rev-vdW-DF2//r2SCAN+rVV10 run on amorphous HfO2 with 6.7 OH per nm², H2O adsorbed on a full inhibitor layer of butyl(dimethylamino)dimethylsilane (bound by SiMe2(nBu)(NMe2) + H* → SiC6H15* + C2H7N; 2.5 per nm²), 1.19 nm² cell (remark: r2SCAN+rVV10 missed its lab check on layers' densities and losses; one patch of a glass that a learned potential made) finished: adsorption energy of the intact molecule, negative when bound = -0.92 eV
transition-state theory on r2SCAN+rVV10 run on pristine TiN(100), H2 adsorbed on a full inhibitor layer of butanoic acid (bound by nPrCOOH → C4H7O2* + ½ H2; 5.6 per nm²), 1.78 nm² surface unit cell, gas-phase pressure of 10 Pa (remark: this method missed its lab check on layers' densities and losses) finished: common logarithm of the fraction of sites occupied by the intact molecule at equilibrium at 250 °C, disregarding reactions = -7.2